TiTaAlC (space group P-3m1), ε_biax = +3% in the (0001) plane by DFT-PBE => density of states within about 0.2 eV of the Fermi level 0.313 states/eV per atom
scandium dihydride (ScH2) (space group Fm-3m), same cell size and shape as LuH2 by DFT-PBEsol => density of states within about 0.2 eV of the Fermi level 0.273 states/eV per atom, mean Fermi velocity 5.053 10⁵ m/s
tetragonal cesium superoxide (space group I4/mmm), ε_biax = -1% in the (001) plane by DFT (LDA) => density of states within about 0.2 eV of the Fermi level 2.077 states/eV per atom, mean Fermi velocity 1.106 10⁵ m/s, energy relative to the unstrained cell 1.049 meV/atom, mean in-plane stress, positive in tension -0.879 GPa
CoPdNiSi6 (space group Imm2) by DFT (r2SCAN) => density of states within about 0.2 eV of the Fermi level 0.139 states/eV per atom
HfNi2Si2 (space group I4/mmm), ε_biax = -1.2% in the (001) plane by PBE+SOC => density of states within about 0.2 eV of the Fermi level 0.572 states/eV per atom
ordered CoPdSi0.5Ge0.5 (space group P3m1), same cell size and shape as Co2Ni2SiGe by LDA (VWN) => density of states within about 0.2 eV of the Fermi level 0.591 states/eV per atom
ordered Hf0.5Ti0.5N (space group P4/nmm), same cell size and shape as HfScN2 by DFT (r2SCAN) => density of states within about 0.2 eV of the Fermi level 0.398 states/eV per atom
CuO (space group P42/mmc), at 4 GPa by DFT-PBE => density of states within about 0.2 eV of the Fermi level 0.554 states/eV per atom, mean Fermi velocity 2.990 10⁵ m/s
MnCoSn2O6 (space group R3), -2.4% biaxial strain in the (0001) plane by DFT-PBEsol => density of states within about 0.2 eV of the Fermi level 0.597 states/eV per atom, spin polarisation near the Fermi level 97.03 %, largest spin moment on one atom 4.163 μB, energy relative to the unstrained cell 12.05 meV/atom, mean in-plane stress, positive in tension -6.883 GPa
ordered Hf0.5Ti0.5Si (space group Pmc21), ε_biax = -1% in the (001) plane by DFT-PBE => density of states within about 0.2 eV of the Fermi level 0.280 states/eV per atom, energy relative to the unstrained cell 2.892 meV/atom, mean in-plane stress, positive in tension -2.818 GPa
ordered In0.5Ga0.5P0.5Sb0.5 (space group P3m1), ε_biax = +2% in the (0001) plane by DFT (LDA) => density of states within about 0.2 eV of the Fermi level 0.155 states/eV per atom, mean Fermi velocity 3.129 10⁵ m/s
Au3Ag2 (space group P4/mmm) by PBEsol+SOC => density of states within about 0.2 eV of the Fermi level 0.275 states/eV per atom